{"formula": "N3Sc2Zr", "sg": "#139", "xc": "r2SCAN", "shear modulus [GPa]": 177, "elastic modulus (E) [GPa]": 423}
{"formula": "S31SeSn16", "sg": "#160", "case": "(11-23) slab", "xc": "r2SCAN", "surface energy per unit area [J m⁻²]": 0.43}
{"formula": "Ca2FeN2", "sg": "#12", "case": "(20-1) slab", "xc": "r2SCAN", "ionization potential [eV]": 2.16}
{"formula": "InLu2", "sg": "#194", "case": "(11-20) slab", "xc": "r2SCAN+rVV10", "work function φ [eV]": 3.57}